Computed values

Calculations on TlKCl₂ (110) (Fm3̄m) (t_film = 5.3 Å) with DFT-PBEsol yield an ionization energy of 5.63 eV.
Calculations on a neutral Ta vacancy in TiTaWRu (P4mm) (32-atom cell) with DFT-r2SCAN yield a density of states within about 0.4 eV of the Fermi level of 0.641 states/eV per atom.
With DFT-HSE06, we obtain for a neutral Pd-on-Pt antisite in CrRhPtPd (Pm) (32-atom cell) a density of states within about 0.4 eV of the Fermi level of 0.534 states/eV per atom, a net spin moment of the cell of 0.000 μB and a largest spin moment on one atom of 3.230 μB.
Calculations on Sn₂VTaSe₈ (P1̄) with r2SCAN+D3(BJ)-ATM yield a spin polarisation near the Fermi level of 34.09 % and a largest spin moment on one atom of 1.758 μB.
Calculations on neutral antisite Ti on the Sn sublattice in SnAu₂Ti (P4/mmm) (supercell size: 32 atoms, reference: pure elements) with PET-OMAD-S (machine-learned potential) yield a defect formation energy of -0.40 eV.
With r2SCAN+D3(BJ), we obtain for a neutral missing I atom (site 1 of 2) in NbOBrI₂ (C2) (supercell size: 30 atoms, reference: pure elements) a defect formation energy of 1.76 eV.
With SCAN+rVV10, we obtain for CsPSSe₂ (Immm) a hole mass (harmonic mean over directions) of 1.102 m_e.
With LAK, we obtain for neutral antisite Ir on the Rh sublattice in RhIr₃La₂Si₄ (P4̄m2) (supercell size: 40 atoms, reference: pure elements) (remark: doubtful: it includes the strain energy of another functional's geometry) a defect formation energy of -0.09 eV.